formula & system & method & remark & shortest Al-Ti bond length at the antisite atom [Å] & nearest-neighbor Al-Al separation around the Al antisite [Å] & Al antisite Hirshfeld magnetic moment [μ_B] & atomic volume of the Al antisite from Voronoi tessellation [Å^3] \\
\hline
substitutional Al on the Sc site at the Al3Sc(111)/Ti(0001) coincidence interface & most stable site, one antisite atom per 0.87 nm², matched at 1:4 surface cells, rotated by 0°, Ti strained by -1.6% and -1.6% & DFT (r2SCAN) & an idealized interface, with no sites tried inside the Ti & 2.81 & 2.85 & 0.00 & 16.3 \\